DFT results

OFR2 gives a neutral vacancy on the Pt sublattice in La-Pt-Cu compound LaPtCu4 in F-43m (simulation box of 24 atoms) a N(E) within ~0.4 eV of E_F of 0.487 states/eV per atom.
PBEsol gives P at the Te position in barium lanthanum telluride (BaLaTe2) in R-3m (1/14 substitution) a N(E) within ~0.4 eV of E_F of 0.449 states/eV per atom.